Simulation summary

monoclinic LaYMo2N6 (space group Pm, no. 6), +1.2% uniaxial deformation along [001] / DFT-PBEsol / calculated E_gap: 1.14 eV
IrCu2 (space group C2/m) / SevenNet-0 (machine-learned potential) / lowest optical-branch frequency at the BZ center (negative for an imaginary mode): 85.52 cm-1